DFT results

Task: estimate the r2SCAN+rVV10 result for Te(SiMe3)2 adsorbed on hydroxylated α-Al2O3(0001), with 15.3 bridging OH per nm² (intact molecule, surface coverage 0.73 nm^-2).
Answer: shortest nonbonded Te···H distance between adsorbate Te and surface H 2.75 Å